cubic diamond (C), Pd on a lattice site (Pd(C)), q = -2, S = 1, approx. C3v
functional: PBEsol on HSE06 geometries
total spin-up minus spin-down population of the C atoms: 1.45 electrons
total spin-up minus spin-down population of the Pd atoms: 0.55 electrons

WSi₂ (space group #139), Be substituting for Si (Be(Si))
functional: optB86b-vdW on r2SCAN geometries
remark: not checked against measurements; may not be converged with the cell's size
defect formation energy of dissolved Be, chemical potentials fixed by bulk Be and bulk Si: 0.20 eV

amorphous In-Zn-O with In:Zn = 5:1, O atom (bonded to 3 In; 3.12 Å from the defect) at an O vacancy (charge +2; the missing O was bonded to 3 In; nearest metals In at 2.3 Å, In at 2.4 Å, In at 2.4 Å, In at 3.2 Å and In at 3.5 Å)
functional: LAK on r2SCAN geometries
remark: such values missed their lab check; a learned potential made the glass
C_Q (e²qQ/h) of ¹⁷O: 5.72 MHz

reaction Pt(CH3)2(CO)2* → Pt(CH3)(CO)2* + CH3* on Si-terminated PtSi(011) (axes b < a < c) precovered with 17.7 Pt per nm², lateral cell area: 1.58 nm²
functional: harmonic transition-state theory on RPBE//rev-vdW-DF2
remark: an adsorbed state may be short-lived; it may split as it lands; may be too fast, as any rise to the separated fragments isn't counted
log10 of the forward rate constant in s⁻¹ at 200 °C: 7.6
log10 of the forward rate constant in s⁻¹ at 300 °C: 8.6
log10 of the forward rate constant in s⁻¹ at 400 °C: 9.2